Simulation summary

Formula; Symmetry; System; Functional; Remark; Result
zincblende Ge0.5Si0.5; -; Ge-site Ru, ordered host, 1×10²⁰ defects per cm³ in charge state 0; HSE06 (partly with r²SCAN force constants) + T-matrix and Boltzmann transport; "the same calculation in r2SCAN missed its lab check; from a small supercell, whose images affect the defect strongly; the real, disordered material conducts heat much less well"; "lattice thermal conductivity reduction at 300 K 38 %; 1/κ_defective − 1/κ_pristine at 300 K 4.7 m K/kW"
CH3O_ads → HCHO_ads + H_ads on aluminum-terminated theta-phase CuAl2(001); -; -; r²SCAN+rVV10//rev-vdW-DF2; the same calculation in rev-vdW-DF2 missed its lab check; forward activation barrier from the adsorbed reactant 1.59 eV
reaction 3 Al3Ti(s) + Ti(N(CH3)2)2Cl2(g) → 2/3 AlCl3(s) + 2 AlN(s) + 4 TiC(s) + 19/3 Al(s) + 6 H2(g); -; -; optB88-vdW//rev-vdW-DF2; this method missed its lab check, putting depositions too far uphill; "reaction energy (electronic) -6.76 eV; Gibbs reaction energy at 200 °C, all gases at 1 bar each -10.32 eV; Gibbs reaction energy at 300 °C, all gases at 1 bar each -10.78 eV; Gibbs reaction energy at 400 °C, all gases at 1 bar each -11.26 eV"
RuAl; Pm-3m; bound C–vacancy pair, with the vacancy on the Al site,, carbon with 4 Ru and 1 Al in its coordination shell; RPBE on rescaled r²SCAN geometries; "not checked against measurements; the lone vacancy reconstructs, with one Ru atom moved from its own site to a site of Al"; "interstitial C–vacancy binding energy without zero-point correction (positive = attractive) 1.08 eV; zero-point-corrected vacancy binding energy E_bind of interstitial C (ZPE from r2SCAN, positive when binding is favorable) 1.10 eV"